DFT results

When tetragonal RbAlSn (P4/nmm) is calculated with r²SCAN, the mass per unit volume is 3.96 g/cm³, the decomposition energy (negative if stable) is 44 meV atom⁻¹, the cohesive energy (E_coh) is 2.74 eV per atom and the electronic DOS g(EF) is 0.17 per eV per atom.